At the r²SCAN level, WC-type niobium nitride shows an energy of formation of -1.3 eV per atom. In experiments on NbN (phase not stated), the formation enthalpy is -236.4 kJ/mol (298.15 K).

According to PET-MAD-S 1.6 (machine-learned potential), tetragonal Na2CaZnF6 [P4/mmm, #123] has an energy of formation of -3.1 eV per atom.

According to GGA-PBEsol, hexagonal MnGa2PbO6 [P-6m2, #187] has an energy of formation of -1.3 eV per atom.

According to r²SCAN, Cs5LiS6 [Amm2] (remark: doubtful: it includes the strain energy of another functional's geometry) has an energy of formation of -1.0 eV per atom.

According to GGA-PBE, trigonal ordered PbGe0.5Sn0.5 [P3m1, #156] (remark: doubtful: it includes the strain energy of another functional's geometry) has an energy of formation of 0.3 eV per atom.

According to r²SCAN, trigonal LuYO3 [P3m1, #156] has an energy of formation of -3.9 eV per atom.

At the LDA level, rhombohedral Zr3S [R-3c, #167] (remark: doubtful: it includes the strain energy of another functional's geometry) shows an energy of formation of -0.9 eV per atom.

At the MACE-MPA-0 (machine-learned potential) level, trigonal Nb3TaC3Si [P3m1, #156] shows an energy of formation of -0.6 eV per atom.

According to r²SCAN, hexagonal Ta2Nb2ZrMoN6 [P-6, #174] has an energy of formation of -1.3 eV per atom.

At the LDA level, hexagonal Ni2In shows an energy of formation of 0.0 eV per atom.

At the SevenNet-l3i5 (machine-learned potential) level, monoclinic TiSn3S4Se4 [C2/m, #12] shows an energy of formation of -0.6 eV per atom.

At the GGA-PBE level, hexagonal Hf2NiZn3 [P6_3/mmc, #194] shows an energy of formation of -0.3 eV per atom.

At the LDA level, hexagonal GaBNP [P-6m2, #187] (remark: doubtful: it includes the strain energy of another functional's geometry) shows an energy of formation of 1.5 eV per atom.

According to RPBE, rhombohedral KBiO2 [R-3m, #166] has an energy of formation of -1.2 eV per atom.

At the r²SCAN level, hexagonal ThSi (thorium monosilicide) [P6_3/mmc, #194] (initialized in the wurtzite phase) shows an energy of formation of -0.3 eV per atom. In experiments on ThSi (Pnma), the formation enthalpy is -30.6 kcal/mol (298 K).

At the r²SCAN+rVV10 level, cubic NiSi2 (nickel disilicide) [Fm-3m, #225] shows an energy of formation of -0.4 eV per atom. As measured, it has a formation enthalpy of -87.7 kJ/mol.